compound	symmetry	case	theory	calculated direct band gap [eV]
MgHg4S2Se3	R3m	-2.25% biaxial strain in the (0001) plane, other dimensions held	HSE06	0.396